Calculated properties

PBEsol predicts that HfTi2FeOs2Al6 in Imm2 has an enthalpy of formation of -0.45 eV/atom.

HSE06 predicts that CuHg2GaTeS3 in Cm has an enthalpy of formation of -0.42 eV/atom.

HSE06 predicts that Nb2V3Al in R-3m has an enthalpy of formation of -0.18 eV/atom.

r2SCAN+SOC gives Hf2PdGa in Fm-3m (remark: doubtful: it includes the strain energy of another functional's geometry) an enthalpy of formation of -0.46 eV/atom.

LDA gives MgCdVO4 in Cm an enthalpy of formation of -2.29 eV/atom.

LDA gives HfZrTiTe6 in P312 (remark: doubtful: it includes the strain energy of another functional's geometry) an enthalpy of formation of -0.78 eV/atom.

MS1 predicts that Zr2CSb in P63/mmc has an enthalpy of formation of -0.87 eV/atom.

MACE-MPA-0 (machine-learned potential) gives KAlS2 in I-4m2 an enthalpy of formation of -1.22 eV/atom.

BEEF-vdW predicts that Cd5Hg3Se4Te4 in R3m (remark: doubtful: it includes the strain energy of another functional's geometry) has an enthalpy of formation of -0.30 eV/atom.

vdW-DF3-opt2 gives Sn3Hg2PbS6 in P-31m an enthalpy of formation of -0.38 eV/atom.

PBEsol gives Ir2AgZn4 in Cmmm an enthalpy of formation of -0.17 eV/atom.

r2SCAN predicts that MgBiAsO4 in Cm has an enthalpy of formation of -1.65 eV/atom.

HSE06 predicts that Mo3W5 in Cmmm has an enthalpy of formation of 0.00 eV/atom.

r2SCAN predicts that Sr2MgAl3 in Cm has an enthalpy of formation of -0.23 eV/atom.

r2SCAN gives TiTaMoAl in F-43m an enthalpy of formation of -0.28 eV/atom.

r2SCAN gives LaRhIn2 in Cmcm an enthalpy of formation of -0.77 eV/atom.